Relaxed structures from a DFT study of O at the Σ5 (310)[001] symmetric tilt grain boundary in fcc Au

They can include metastable forms and reference structures, such as a clean host or a free molecule. Learned potentials proposed many of the starting structures, and made any amorphous part.

A periodic cell (Au73O), relaxed in r2SCAN with the first 13 atoms held:
74
Lattice="4.1245 6.5214 0 -4.1245 6.5214 0 0 0 24.7819" pbc="T T T"
Au 1.026 4.708 0.21
Au -3.099 6.746 0.444
Au -0.873 2.308 0.667
Au -1.187 8.827 0.663
Au 1.033 7.198 1.321
Au -1.129 5.269 1.932
Au 3.186 5.262 1.931
Au -1.05 7.106 22.863
Au 3.113 7.107 22.861
Au 1.032 2.493 23.344
Au 1.032 8.75 23.654
Au -1.59 4.627 24.039
Au -0.486 11.145 24.031
Au 1.022 9.792 2.436
Au 1.02 3.212 2.612
Au -1.058 7.82 3.278
Au 3.1 7.821 3.274
Au -3.096 5.88 3.856
Au 1.018 5.888 3.887
Au -1.056 3.947 4.516
Au -1.028 10.467 4.514
Au 1.018 1.98 5.205
Au 1.028 8.562 5.184
Au 3.097 6.558 5.833
Au -1.047 6.582 5.879
Au 1.034 4.592 6.463
Au 1.049 11.153 6.529
Au -1.056 2.692 7.196
Au -1.007 9.217 7.152
Au 1.062 7.215 7.756
Au -3.179 7.306 7.805
Au -0.864 5.258 8.428
Au 3.11 5.332 8.442
Au 1.128 3.34 9.158
Au 1.159 10.123 9.305
O -2.115 6.653 9.698
Au 2.933 7.87 9.762
Au -0.621 8.214 9.765
Au -0.788 4.202 11.002
Au -1.096 10.859 11.003
Au 1.045 6.464 11.448
Au -3.287 6.462 11.546
Au -1.078 1.843 12.439
Au -1.006 8.375 12.443
Au 1.076 10.364 12.837
Au 1.083 3.8 12.989
Au -1.011 5.75 13.452
Au 3.118 5.759 13.552
Au -3.067 7.703 14.266
Au 1.026 7.701 14.293
Au -1.022 3.21 14.926
Au -0.999 9.732 14.947
Au -3.058 5.143 15.549
Au 1.044 5.149 15.569
Au -1.03 7.091 16.212
Au 3.116 7.098 16.205
Au 1.043 2.541 16.889
Au 1.045 9.066 16.866
Au -1.008 4.514 17.529
Au -1.023 11.037 17.533
Au -3.086 6.473 18.194
Au 1.04 6.495 18.183
Au -1.036 1.925 18.854
Au -1.009 8.45 18.858
Au 1.04 3.891 19.523
Au 1.046 10.364 19.456
Au 3.036 5.848 20.13
Au -0.964 5.852 20.133
Au -3.091 7.862 20.746
Au 1.036 7.816 20.89
Au -1.06 3.248 21.548
Au -1 9.762 21.54
Au -3.093 5.295 21.857
Au 1.033 5.217 22.213

A periodic cell (Au74O), relaxed in r2SCAN with the first 13 atoms held:
75
Lattice="4.1245 6.5214 0 -4.1245 6.5214 0 0 0 24.7819" pbc="T T T"
Au 1.026 4.708 0.21
Au -3.099 6.746 0.444
Au -0.873 2.308 0.667
Au -1.187 8.827 0.663
Au 1.033 7.198 1.321
Au -1.129 5.269 1.932
Au 3.186 5.262 1.931
Au -1.05 7.106 22.863
Au 3.113 7.107 22.861
Au 1.032 2.493 23.344
Au 1.032 8.75 23.654
Au -1.59 4.627 24.039
Au -0.486 11.145 24.031
Au 1.031 9.786 2.404
Au 1.04 3.189 2.58
Au -1.049 7.783 3.24
Au 3.128 7.78 3.242
Au -3.09 5.832 3.835
Au 1.049 5.819 3.846
Au -1.04 3.861 4.453
Au -0.998 10.383 4.474
Au 1.053 1.899 5.149
Au 1.037 8.438 5.128
Au -1.007 6.437 5.769
Au 3.111 6.462 5.794
Au 1.05 4.486 6.423
Au 1.06 11.008 6.441
Au -1.007 2.568 7.039
Au -1.015 9.047 7.101
Au -3.001 7.089 7.718
Au 1 7.101 7.708
Au 3.109 5.088 8.311
Au -0.976 5.149 8.378
Au 1.069 3.142 9.101
Au 1.06 9.688 9.054
Au 3.126 7.632 9.438
Au -0.998 7.734 9.817
Au -3.018 5.798 10.335
Au 1.058 5.774 10.384
Au -0.94 3.948 10.938
Au -0.985 10.496 10.923
Au 1.436 8.25 11.507
Au 0.472 1.606 11.655
Au -1.095 8.341 12.605
Au 1.234 10.701 12.732
Au 2.755 6.262 12.767
Au 0.996 4.03 12.983
Au -0.968 5.894 13.748
O -0.245 11.465 14.088
Au 1.072 7.904 14.335
Au -3.247 7.844 14.364
Au -1.07 3.32 14.893
Au -1.197 9.726 15.074
Au 1.032 5.278 15.629
Au -3.011 5.369 15.782
Au 3.036 7.245 16.268
Au -1.02 7.263 16.34
Au 1.02 9.225 16.898
Au 0.945 2.647 16.986
Au -1.024 4.635 17.613
Au -1.073 11.154 17.57
Au 1.031 6.603 18.238
Au -3.127 6.591 18.297
Au -1.076 2.035 18.935
Au -1.026 8.556 18.912
Au 1.005 10.45 19.484
Au 1.013 3.969 19.57
Au -0.968 5.931 20.182
Au 3.011 5.912 20.176
Au -3.1 7.917 20.78
Au 1.026 7.87 20.915
Au -1.077 3.288 21.583
Au -1.006 9.806 21.562
Au -3.099 5.335 21.878
Au 1.026 5.232 22.242

A periodic cell (Au74O), relaxed in r2SCAN with the first 13 atoms held:
75
Lattice="4.1245 6.5214 0 -4.1245 6.5214 0 0 0 24.7819" pbc="T T T"
Au 1.026 4.708 0.21
Au -3.099 6.746 0.444
Au -0.873 2.308 0.667
Au -1.187 8.827 0.663
Au 1.033 7.198 1.321
Au -1.129 5.269 1.932
Au 3.186 5.262 1.931
Au -1.05 7.106 22.863
Au 3.113 7.107 22.861
Au 1.032 2.493 23.344
Au 1.032 8.75 23.654
Au -1.59 4.627 24.039
Au -0.486 11.145 24.031
Au 1.026 9.784 2.412
Au 1.037 3.194 2.575
Au -1.062 7.785 3.237
Au 3.113 7.786 3.246
Au -3.099 5.838 3.831
Au 1.034 5.826 3.852
Au -1.048 3.881 4.452
Au -1.014 10.398 4.479
Au 1.037 1.918 5.139
Au 1.016 8.457 5.124
Au -1.033 6.46 5.778
Au 3.094 6.471 5.791
Au 1.019 4.499 6.445
Au 1.04 11.032 6.454
Au -1.016 2.587 7.031
Au -1.047 9.097 7.094
Au -3.039 7.129 7.7
Au 0.986 7.132 7.677
Au 3.075 5.129 8.321
Au -1.015 5.157 8.403
Au 1.141 9.711 9.047
Au 1.002 3.225 9.216
Au 3.123 7.676 9.459
Au -1.048 7.876 9.717
Au 0.905 5.966 10.28
Au -2.976 5.945 10.374
Au -0.757 10.483 10.821
Au -1.029 4.154 11.169
Au 1.536 8.347 11.616
Au 0.301 1.648 11.768
O 2.086 5.287 12.007
Au -1.129 8.337 12.495
Au 0.976 10.658 13.06
Au 0.894 3.913 13.234
Au 3.192 6.227 13.616
Au -1.056 5.887 13.701
Au 0.993 7.891 14.319
Au -3.074 7.911 14.476
Au -1.108 3.3 14.996
Au -1.027 9.901 14.987
Au -3.124 5.308 15.657
Au 1.061 5.329 15.652
Au -1.012 7.24 16.333
Au 3.08 7.266 16.302
Au 1.022 9.213 16.927
Au 1.039 2.718 16.995
Au -1.024 4.636 17.594
Au -1.038 11.163 17.602
Au -3.09 6.586 18.245
Au 1.038 6.605 18.254
Au -1.041 2.03 18.908
Au -1.011 8.548 18.917
Au 1.032 10.454 19.497
Au 1.031 3.98 19.589
Au -0.966 5.921 20.184
Au 3.033 5.928 20.176
Au -3.092 7.917 20.768
Au 1.034 7.878 20.917
Au -1.066 3.282 21.575
Au -0.995 9.805 21.569
Au -3.093 5.342 21.883
Au 1.035 5.238 22.242

A periodic cell (Au74O), relaxed in r2SCAN with the first 13 atoms held:
75
Lattice="4.1245 6.5214 0 -4.1245 6.5214 0 0 0 24.7819" pbc="T T T"
Au 1.026 4.708 0.21
Au -3.099 6.746 0.444
Au -0.873 2.308 0.667
Au -1.187 8.827 0.663
Au 1.033 7.198 1.321
Au -1.129 5.269 1.932
Au 3.186 5.262 1.931
Au -1.05 7.106 22.863
Au 3.113 7.107 22.861
Au 1.032 2.493 23.344
Au 1.032 8.75 23.654
Au -1.59 4.627 24.039
Au -0.486 11.145 24.031
Au 1.033 9.777 2.415
Au 1.039 3.176 2.584
Au -1.045 7.773 3.242
Au 3.123 7.769 3.246
Au -3.09 5.816 3.84
Au 1.042 5.796 3.842
Au -1.038 3.84 4.459
Au -0.999 10.361 4.481
Au 1.035 8.409 5.144
Au 1.056 1.87 5.154
Au -1.006 6.412 5.776
Au 3.101 6.421 5.789
Au 1.055 4.441 6.439
Au 1.056 10.968 6.448
Au -1.01 2.511 7.05
Au -1.007 9.02 7.13
Au -3.019 7.073 7.701
Au 1.003 7.061 7.723
Au 3.114 5.071 8.319
Au -0.971 5.065 8.351
Au 1.074 9.651 9.117
Au 1.089 3.064 9.16
Au 3.112 7.606 9.503
Au -0.911 7.783 9.843
Au -2.92 5.86 10.203
Au 0.961 5.711 10.351
Au -0.945 10.658 10.938
Au -1.037 3.844 11.003
Au 1.527 8.021 11.694
Au 0.309 1.62 11.845
O -2.801 6.035 12.412
Au -1.117 8.502 12.566
Au 1.067 4.205 12.88
Au 1.023 10.46 13.023
Au 3.012 6.165 13.531
Au -0.949 6.005 13.722
Au 1.03 8.03 14.406
Au 0.973 1.559 14.503
Au -1.041 3.463 14.94
Au -1.073 10.051 14.967
Au -3.135 5.402 15.615
Au 1.02 5.417 15.584
Au -1.068 7.359 16.32
Au 3.066 7.351 16.292
Au 1.004 9.317 16.925
Au 1.006 2.815 17.006
Au -1.042 4.73 17.571
Au -1.073 11.253 17.574
Au -3.122 6.654 18.232
Au 1.013 6.681 18.224
Au -1.073 2.094 18.91
Au -1.028 8.617 18.915
Au 1.015 10.523 19.481
Au 1.008 4.037 19.582
Au -0.986 5.979 20.168
Au 3.017 5.97 20.169
Au -3.109 7.955 20.758
Au 1.021 7.91 20.916
Au -1.075 3.31 21.575
Au -1.006 9.828 21.565
Au -3.1 5.368 21.884
Au 1.028 5.246 22.233

A periodic cell (Au74O), relaxed in r2SCAN with the first 13 atoms held:
75
Lattice="4.1245 6.5214 0 -4.1245 6.5214 0 0 0 24.7819" pbc="T T T"
Au 1.026 4.708 0.21
Au -3.099 6.746 0.444
Au -0.873 2.308 0.667
Au -1.187 8.827 0.663
Au 1.033 7.198 1.321
Au -1.129 5.269 1.932
Au 3.186 5.262 1.931
Au -1.05 7.106 22.863
Au 3.113 7.107 22.861
Au 1.032 2.493 23.344
Au 1.032 8.75 23.654
Au -1.59 4.627 24.039
Au -0.486 11.145 24.031
Au 1.025 9.789 2.417
Au 1.032 3.201 2.582
Au -1.058 7.804 3.249
Au 3.11 7.801 3.248
Au -3.101 5.871 3.834
Au 1.026 5.853 3.857
Au -1.054 3.911 4.456
Au -1.029 10.435 4.48
Au 1.015 8.501 5.135
Au 1.028 1.958 5.159
Au -1.041 6.511 5.805
Au 3.086 6.532 5.802
Au 1.006 4.577 6.444
Au 1.027 11.106 6.433
Au -1.043 2.661 7.044
Au -1.053 9.141 7.101
Au 0.968 7.196 7.722
Au -3.052 7.193 7.758
Au 3.071 5.223 8.333
Au -1.05 5.258 8.473
Au 1.032 9.867 8.997
Au 0.984 3.313 9.05
Au 3.08 7.808 9.495
Au -1.039 7.826 9.809
Au 1.049 5.947 10.386
Au -3.143 5.994 10.437
Au -1.037 10.465 10.881
Au -1.051 4.377 11.235
Au 1.325 8.608 11.434
Au 0.564 2.11 11.573
Au 2.968 6.581 12.407
Au -1.095 8.293 12.678
Au 1.303 4.383 13.024
Au 0.59 11.21 13.059
O 1.873 9.463 13.491
Au -1.013 5.772 13.759
Au -3.268 7.538 14.219
Au 1.114 7.576 14.326
Au -0.72 3.227 14.997
Au -1.034 9.814 15.011
Au 1.119 5.23 15.709
Au -3.068 5.192 15.765
Au -1.032 7.196 16.262
Au 3.13 7.177 16.297
Au 1.074 9.099 16.87
Au 1.085 2.582 16.966
Au -0.992 4.545 17.613
Au -1.005 11.077 17.614
Au 1.048 6.555 18.243
Au -3.057 6.523 18.281
Au -1.026 1.967 18.916
Au -0.993 8.477 18.902
Au 1.048 10.382 19.493
Au 1.057 3.925 19.578
Au -0.943 5.869 20.182
Au 3.042 5.875 20.171
Au -3.085 7.885 20.778
Au 1.039 7.835 20.915
Au -1.062 3.261 21.575
Au -0.986 9.775 21.568
Au -3.089 5.319 21.877
Au 1.039 5.225 22.245

A periodic cell (Au74O), relaxed in r2SCAN with the first 13 atoms held:
75
Lattice="4.1245 6.5214 0 -4.1245 6.5214 0 0 0 24.7819" pbc="T T T"
Au 1.026 4.708 0.21
Au -3.099 6.746 0.444
Au -0.873 2.308 0.667
Au -1.187 8.827 0.663
Au 1.033 7.198 1.321
Au -1.129 5.269 1.932
Au 3.186 5.262 1.931
Au -1.05 7.106 22.863
Au 3.113 7.107 22.861
Au 1.032 2.493 23.344
Au 1.032 8.75 23.654
Au -1.59 4.627 24.039
Au -0.486 11.145 24.031
Au 1.033 9.789 2.411
Au 1.045 3.207 2.584
Au 3.133 7.801 3.243
Au -1.042 7.804 3.252
Au -3.087 5.869 3.837
Au 1.043 5.854 3.853
Au -1.039 3.912 4.454
Au -0.993 10.431 4.481
Au 1.044 8.495 5.138
Au 1.058 1.961 5.154
Au -1.008 6.509 5.808
Au 3.106 6.529 5.797
Au 1.044 4.584 6.424
Au 1.068 11.093 6.452
Au -1.006 2.655 7.04
Au -0.999 9.139 7.103
Au -3.02 7.19 7.725
Au 1.005 7.194 7.752
Au 3.131 5.222 8.33
Au -1.004 5.255 8.472
Au 1.043 3.346 8.987
Au 1.092 9.825 9.059
Au 3.121 7.809 9.494
Au -1.003 7.824 9.814
Au -3.096 5.947 10.384
Au 1.096 5.989 10.43
Au -1.01 10.468 10.878
Au -0.999 4.375 11.232
Au 0.758 2.09 11.427
Au 1.52 8.621 11.577
Au 3.24 6.579 12.409
Au -0.952 8.305 12.679
Au 1.484 4.695 13.047
Au 0.771 10.895 13.034
O 0.215 2.939 13.483
Au -1.039 5.779 13.749
Au 1.217 7.549 14.226
Au -3.164 7.573 14.328
Au -1.315 3.236 14.989
Au -1.04 9.823 15.012
Au -3.174 5.227 15.716
Au 1.006 5.195 15.752
Au -1.04 7.194 16.263
Au 3.074 7.178 16.293
Au 0.99 2.581 16.903
Au 0.977 9.1 16.924
Au -1.048 4.545 17.613
Au -1.079 11.078 17.614
Au -3.114 6.528 18.257
Au 1 6.555 18.262
Au -1.063 1.966 18.918
Au -1.049 8.479 18.895
Au 1.003 10.395 19.498
Au 1.009 3.914 19.57
Au -0.986 5.873 20.177
Au 3.007 5.871 20.174
Au -3.104 7.883 20.773
Au 1.02 7.837 20.92
Au -1.077 3.259 21.578
Au -1.008 9.778 21.561
Au -3.103 5.319 21.881
Au 1.025 5.226 22.24

A periodic cell (Au73O), relaxed in r2SCAN with the first 13 atoms held:
74
Lattice="4.1245 6.5214 0 -4.1245 6.5214 0 0 0 24.7819" pbc="T T T"
Au 1.026 4.708 0.21
Au -3.099 6.746 0.444
Au -0.873 2.308 0.667
Au -1.187 8.827 0.663
Au 1.033 7.198 1.321
Au -1.129 5.269 1.932
Au 3.186 5.262 1.931
Au -1.05 7.106 22.863
Au 3.113 7.107 22.861
Au 1.032 2.493 23.344
Au 1.032 8.75 23.654
Au -1.59 4.627 24.039
Au -0.486 11.145 24.031
Au 1.014 9.788 2.433
Au 1.014 3.199 2.6
Au -1.079 7.802 3.258
Au 3.083 7.797 3.265
Au -3.117 5.856 3.845
Au 0.993 5.831 3.877
Au -1.091 3.879 4.506
Au -1.061 10.409 4.505
Au 0.981 1.94 5.194
Au 0.98 8.465 5.178
Au -1.087 6.499 5.814
Au 3.029 6.498 5.817
Au 0.958 4.525 6.49
Au 0.966 11.04 6.465
Au -1.137 2.573 7.17
Au -1.086 9.119 7.164
Au 0.909 7.136 7.827
Au -3.162 7.185 7.76
Au -1.118 5.175 8.374
Au 2.99 5.22 8.352
Au 0.872 3.3 9.118
Au 0.934 9.697 9.247
Au 2.881 7.72 9.704
Au -1.073 7.747 9.762
Au -3.14 5.787 10.239
Au -1.275 10.647 10.888
Au -0.427 5.203 11.074
Au 0.791 1.823 11.445
Au 1.818 6.535 12.011
Au 2.205 9.395 11.954
Au -0.59 8.461 12.421
O -0.202 0.342 12.944
Au 0.646 11.387 12.853
Au 1.139 4.026 13.11
Au -0.924 5.994 13.698
Au 1.234 7.904 14.377
Au -2.973 7.957 14.366
Au -0.989 3.374 14.833
Au -0.894 9.913 14.896
Au -3.008 5.305 15.606
Au 1.172 5.317 15.609
Au 3.214 7.252 16.241
Au -0.939 7.261 16.275
Au 1.107 2.71 16.897
Au 1.139 9.221 16.874
Au -0.947 11.168 17.528
Au -0.933 4.635 17.555
Au -3.013 6.599 18.209
Au 1.101 6.621 18.197
Au -0.975 2.044 18.889
Au -0.95 8.555 18.873
Au 1.107 3.977 19.521
Au 1.085 10.456 19.455
Au 3.078 5.934 20.132
Au -0.921 5.917 20.153
Au -3.05 7.92 20.75
Au 1.069 7.869 20.897
Au -1.037 3.292 21.562
Au -0.972 9.799 21.557
Au -3.083 5.337 21.863
Au 1.051 5.229 22.212

A periodic cell (Au73O), relaxed in r2SCAN with the first 13 atoms held:
74
Lattice="4.1245 6.5214 0 -4.1245 6.5214 0 0 0 24.7819" pbc="T T T"
Au 1.026 4.708 0.21
Au -3.099 6.746 0.444
Au -0.873 2.308 0.667
Au -1.187 8.827 0.663
Au 1.033 7.198 1.321
Au -1.129 5.269 1.932
Au 3.186 5.262 1.931
Au -1.05 7.106 22.863
Au 3.113 7.107 22.861
Au 1.032 2.493 23.344
Au 1.032 8.75 23.654
Au -1.59 4.627 24.039
Au -0.486 11.145 24.031
Au 1.036 9.784 2.469
Au 1.038 3.216 2.606
Au -1.038 7.822 3.28
Au 3.114 7.813 3.272
Au -3.095 5.877 3.868
Au 1.025 5.877 3.898
Au -1.049 3.938 4.513
Au -1.007 10.463 4.519
Au 1.031 1.989 5.182
Au 1.038 8.523 5.213
Au -1.039 6.554 5.863
Au 3.083 6.558 5.856
Au 0.997 4.586 6.489
Au 1.028 11.135 6.545
Au -1.042 2.641 7.187
Au -1.01 9.212 7.171
Au 1.037 7.235 7.841
Au -3.026 7.306 7.753
Au 2.989 5.233 8.396
Au -1.035 5.25 8.49
Au 0.956 3.262 9.166
Au 1.124 9.763 9.158
O -0.22 0.415 9.488
Au -0.966 7.797 9.793
Au 1.036 5.837 10.476
Au -2.944 5.73 10.646
Au -1.04 10.448 10.924
Au -0.977 4.068 11.245
Au 0.381 1.693 11.504
Au 1.611 8.268 11.497
Au -1.058 8.205 12.532
Au 3.007 6.135 12.823
Au 1.164 3.954 13.037
Au 0.892 10.577 13.032
Au -1.025 5.735 13.66
Au -3.229 7.684 14.232
Au 1.12 7.728 14.249
Au -1.031 3.187 14.848
Au -1.014 9.745 14.95
Au -3.12 5.193 15.61
Au 1.069 5.18 15.568
Au -1.038 7.131 16.203
Au 3.091 7.129 16.202
Au 1.049 9.094 16.848
Au 1.025 2.565 16.858
Au -1.015 4.53 17.538
Au -1.047 11.06 17.532
Au -3.093 6.5 18.195
Au 1.029 6.516 18.169
Au -1.017 8.458 18.84
Au -1.043 1.952 18.863
Au 1.025 10.377 19.449
Au 1.035 3.9 19.513
Au -0.962 5.861 20.139
Au 3.026 5.865 20.13
Au -3.091 7.873 20.741
Au 1.031 7.823 20.883
Au -0.999 9.771 21.539
Au -1.065 3.251 21.555
Au -3.096 5.304 21.854
Au 1.032 5.217 22.21

A periodic cell (Au73O), relaxed in r2SCAN with the first 13 atoms held:
74
Lattice="4.1245 6.5214 0 -4.1245 6.5214 0 0 0 24.7819" pbc="T T T"
Au 1.026 4.708 0.21
Au -3.099 6.746 0.444
Au -0.873 2.308 0.667
Au -1.187 8.827 0.663
Au 1.033 7.198 1.321
Au -1.129 5.269 1.932
Au 3.186 5.262 1.931
Au -1.05 7.106 22.863
Au 3.113 7.107 22.861
Au 1.032 2.493 23.344
Au 1.032 8.75 23.654
Au -1.59 4.627 24.039
Au -0.486 11.145 24.031
Au 1.035 9.783 2.456
Au 1.034 3.207 2.606
Au -1.049 7.808 3.273
Au 3.115 7.805 3.274
Au -3.093 5.867 3.864
Au 1.029 5.856 3.885
Au -1.046 3.912 4.503
Au -1.015 10.44 4.506
Au 1.039 1.959 5.204
Au 1.029 8.494 5.203
Au 3.09 6.53 5.846
Au -1.03 6.532 5.862
Au 1.019 4.586 6.491
Au 1.049 11.103 6.499
Au -1.026 2.64 7.142
Au -1.032 9.166 7.14
Au -3.101 7.201 7.83
Au 1.03 7.204 7.833
Au 3.098 5.256 8.427
Au -1.029 5.254 8.49
Au 1.019 3.311 9.1
Au 1.041 9.854 9.109
Au -1.04 7.841 9.773
Au 3.089 7.866 9.752
Au -3.055 5.929 10.48
Au 0.995 5.901 10.464
Au -1.052 10.462 11.015
Au -1.03 4.046 11.204
Au 1.029 1.998 11.647
Au 1.095 8.524 11.575
Au 3.111 6.568 12.406
Au 1.142 4.526 12.978
Au 0.841 11.018 12.979
O -0.33 8.189 13.24
Au -1.272 6.283 13.483
Au 0.641 1.427 14.285
Au 1.53 7.793 14.369
Au -1.062 3.632 14.568
Au -1.139 9.872 14.792
Au -3.128 5.327 15.606
Au 1.016 5.318 15.628
Au -1.043 7.253 16.23
Au 3.134 7.201 16.404
Au 1.009 2.665 16.823
Au 1.015 9.188 16.757
Au -1.042 4.564 17.503
Au -1.042 11.066 17.493
Au -3.073 6.545 18.228
Au 1.007 6.588 18.207
Au -1.048 2.028 18.906
Au -1.029 8.516 18.85
Au 1.016 10.414 19.428
Au 1.032 3.943 19.499
Au -0.973 5.886 20.139
Au 3.023 5.892 20.115
Au -3.089 7.896 20.755
Au 1.022 7.844 20.892
Au -1.002 9.792 21.536
Au -1.069 3.269 21.563
Au -3.102 5.313 21.853
Au 1.031 5.224 22.212

A periodic cell (Au74O), relaxed in r2SCAN with the first 13 atoms held:
75
Lattice="4.1245 6.5214 0 -4.1245 6.5214 0 0 0 24.7819" pbc="T T T"
Au 1.026 4.708 0.21
Au -3.099 6.746 0.444
Au -0.873 2.308 0.667
Au -1.187 8.827 0.663
Au 1.033 7.198 1.321
Au -1.129 5.269 1.932
Au 3.186 5.262 1.931
Au -1.05 7.106 22.863
Au 3.113 7.107 22.861
Au 1.032 2.493 23.344
Au 1.032 8.75 23.654
Au -1.59 4.627 24.039
Au -0.486 11.145 24.031
Au 1.018 9.792 2.41
Au 1.027 3.204 2.58
Au -1.064 7.8 3.249
Au 3.098 7.796 3.248
Au -3.11 5.863 3.84
Au 1.018 5.839 3.854
Au -1.081 3.899 4.458
Au -1.035 10.414 4.496
Au 1.009 1.955 5.142
Au 0.999 8.468 5.155
Au -1.045 6.49 5.8
Au 3.047 6.508 5.813
Au 0.997 4.57 6.454
Au 0.989 11.051 6.46
Au -1.066 2.649 7.03
Au -1.07 9.132 7.112
Au -3.102 7.13 7.662
Au 0.95 7.165 7.794
Au -1.088 5.228 8.441
Au 3.088 5.169 8.38
Au 0.929 3.361 9.095
Au 1.083 9.761 9.164
Au 3.151 7.806 9.465
Au -1.208 7.913 9.604
Au -3.181 5.887 10.443
Au 1.284 5.921 10.442
Au -0.997 10.434 10.959
Au -0.962 4.311 11.222
O -0.546 6.751 11.361
Au 0.648 1.931 11.6
Au 1.78 8.509 11.722
Au 3.19 6.299 12.746
Au -0.893 8.438 12.809
Au 1.251 4.212 13.1
Au 0.948 10.792 13.069
Au -0.963 5.851 13.783
Au -3.186 7.77 14.307
Au 1.3 7.725 14.353
Au -0.966 3.276 14.859
Au -0.962 9.945 15.045
Au -3.029 5.291 15.691
Au 1.086 5.276 15.702
Au 3.177 7.202 16.321
Au -0.978 7.274 16.267
Au 1.066 2.646 16.903
Au 1.112 9.171 16.876
Au -0.974 4.588 17.598
Au -0.993 11.133 17.602
Au 1.054 6.595 18.242
Au -3.029 6.559 18.257
Au -1.005 2.007 18.913
Au -0.985 8.528 18.889
Au 1.058 10.42 19.483
Au 1.07 3.947 19.558
Au -0.939 5.901 20.177
Au 3.049 5.909 20.167
Au -3.071 7.903 20.77
Au 1.047 7.862 20.911
Au -1.054 3.279 21.57
Au -0.985 9.795 21.561
Au -3.089 5.329 21.875
Au 1.036 5.232 22.234

A slab (Au74O), relaxed in r2SCAN with the first 13 atoms held:
75
Lattice="4.1245 6.5214 0 -4.1245 6.5214 0 0 0 36.54" pbc="T T F"
Au -1.081 7.122 14.094
Au 3.123 7.103 14.099
Au 1.027 2.547 14.554
Au 1.032 8.751 14.861
Au -1.549 4.609 15.233
Au -0.486 11.129 15.25
Au 1.041 4.746 16.232
Au -3.088 6.739 16.375
Au -0.86 2.296 16.656
Au -1.196 8.816 16.657
Au 1.034 7.236 17.334
Au -1.137 5.313 17.918
Au 3.206 5.315 17.925
Au -1.028 9.864 6.512
Au -3.129 5.248 7.005
Au 1.082 5.249 6.985
Au -1.021 7.15 7.407
Au 3.104 7.118 7.49
Au 0.929 2.51 7.981
Au 1.158 9.037 7.958
Au -1.012 4.511 8.66
Au -1.043 11.128 8.947
Au -3.024 6.588 9.479
Au 0.98 6.619 9.468
Au -1.027 2.012 10.057
Au -1.02 8.554 10.117
Au 1.071 10.418 10.669
Au 1.002 3.957 10.756
Au -0.976 5.898 11.368
Au 3.013 5.928 11.405
Au -3.107 7.906 11.98
Au 1.025 7.86 12.123
Au -1.065 3.267 12.744
Au -1.005 9.805 12.766
Au -3.094 5.32 13.091
Au 1.008 5.261 13.466
Au 1.035 9.823 18.423
Au 1.033 3.225 18.587
Au -1.049 7.827 19.267
Au 3.114 7.83 19.271
Au -3.089 5.887 19.86
Au 1.033 5.866 19.87
Au -1.046 3.933 20.485
Au -1.012 10.457 20.488
Au 1.039 1.975 21.175
Au 1.027 8.515 21.167
Au -1.026 6.528 21.844
Au 3.091 6.529 21.834
Au 1.022 4.586 22.473
Au 1.044 11.104 22.489
Au -1.028 2.639 23.098
Au -1.032 9.155 23.109
Au -3.092 7.204 23.775
Au 1.033 7.205 23.776
Au 3.095 5.218 24.418
Au -1.03 5.235 24.471
Au 1.018 3.293 25.086
Au 1.046 9.811 25.097
Au 3.094 7.879 25.683
Au -1.031 7.821 25.766
Au -3.058 5.926 26.38
Au 0.996 5.925 26.38
Au -1.033 10.354 26.973
Au -1.03 4.135 27.153
Au 0.922 1.982 27.651
Au 1.141 8.502 27.656
Au 3.093 6.438 28.163
Au 1.326 4.454 29.079
Au 0.731 10.975 29.081
Au -1.033 8.668 29.427
Au -1.034 5.881 29.499
Au -1.032 3.074 29.717
Au -3.312 7.141 30.19
Au 1.246 7.136 30.191
O 3.09 7.888 30.954

A slab (Au74O), relaxed in r2SCAN with the first 13 atoms held:
75
Lattice="4.1245 6.5214 0 -4.1245 6.5214 0 0 0 36.54" pbc="T T F"
Au -1.081 7.122 14.094
Au 3.123 7.103 14.099
Au 1.027 2.547 14.554
Au 1.032 8.751 14.861
Au -1.549 4.609 15.233
Au -0.486 11.129 15.25
Au 1.041 4.746 16.232
Au -3.088 6.739 16.375
Au -0.86 2.296 16.656
Au -1.196 8.816 16.657
Au 1.034 7.236 17.334
Au -1.137 5.313 17.918
Au 3.206 5.315 17.925
O 3.105 4.985 5.745
Au -1.034 9.504 6.377
Au -3.293 5.344 6.878
Au 1.254 5.365 6.858
Au -1.017 7.033 7.348
Au 3.119 7.34 7.61
Au 1.044 9.072 8.097
Au 1.054 2.556 8.153
Au -1.013 4.459 8.318
Au -1.035 11.057 8.929
Au -3.003 6.501 9.445
Au 0.978 6.519 9.433
Au -1.031 2.082 10.086
Au -0.99 8.502 10.147
Au 1.089 10.466 10.68
Au 1.004 3.984 10.774
Au -0.97 5.905 11.389
Au 3.025 5.943 11.389
Au -3.106 7.91 11.947
Au 1.042 7.863 12.097
Au -1.064 3.271 12.749
Au -0.993 9.793 12.78
Au -3.101 5.333 13.096
Au 1.023 5.257 13.458
Au 1.033 9.824 18.416
Au 1.034 3.225 18.587
Au -1.048 7.831 19.273
Au 3.112 7.835 19.271
Au -3.089 5.89 19.86
Au 1.031 5.871 19.872
Au -1.047 3.935 20.482
Au -1.012 10.461 20.484
Au 1.036 1.98 21.178
Au 1.029 8.519 21.173
Au 3.091 6.539 21.836
Au -1.027 6.535 21.85
Au 1.021 4.599 22.471
Au 1.044 11.117 22.485
Au -1.027 2.655 23.105
Au -1.034 9.171 23.107
Au -3.086 7.22 23.778
Au 1.026 7.221 23.781
Au 3.095 5.23 24.41
Au -1.031 5.258 24.48
Au 1.014 3.309 25.078
Au 1.051 9.828 25.088
Au 3.094 7.862 25.693
Au -1.03 7.831 25.786
Au -3.086 5.931 26.401
Au 1.024 5.928 26.401
Au -1.032 10.425 27
Au -1.03 4.195 27.156
Au 0.963 2.026 27.588
Au 1.1 8.545 27.592
Au 3.093 6.435 28.269
Au 1.267 4.411 29.142
Au 0.795 10.935 29.139
Au -1.03 8.752 29.483
Au -1.032 2.749 29.605
Au -1.031 5.725 29.768
Au -3.261 7.226 30.049
Au 1.2 7.225 30.053
